First-principles data

compound	space group	system	method	calculated E_gap [eV]
Sr2Au2Al	No. 43	(1 0 0) surface, thickness t = 5.4 Å	HSE06 hybrid DFT	0.00
HfZrPdS6	P1	-	PBE0	2.07